DFT results

compound & symmetry & functional & remark & bulk modulus [GPa] \\
\hline
Cr2La2O3Te2 & I4/mmm, No. 139 & DFT (PBEsol) & not the ground state & 58 \\
Ce4Mn4Si3Ge & I4mm & PET-OMat-S (machine-learned potential) & - & 77 \\
AuYO2 & R-3m, No. 166 & DFT (PBEsol) & - & 126 \\
Mg2Cd2SSe3 & P3m1 & PET-MAD-S 1.6+D3(BJ) (machine-learned potential) & - & 53 \\
InCdRbCl6 & P312, No. 149 & SevenNet-l3i5 (machine-learned potential) & - & 14 \\
Pt6CuSb & Fm-3m & DFT (PBEsol) & - & 239 \\
Al3Pd2Sc & P6/mmm, No. 191 & PET-OMat-S (machine-learned potential) & - & 117 \\
SnVZr & I4/mmm, No. 139 & DFT (PBEsol) & - & 134 \\
GaNb3C2 & P63/mmc, No. 194 & DFT (PBEsol) & - & 221 \\
Al3CuRu2W2 & P4mm, No. 99 & PET-MAD-S 1.6 (machine-learned potential) & - & 169 \\
In4AuPd2 & C2/m, No. 12 & DFT (PBEsol) & - & 92 \\
MnHg2MgTe4 & P-4m2, No. 115 & PET-OMat-S (machine-learned potential) & not the ground state & 35 \\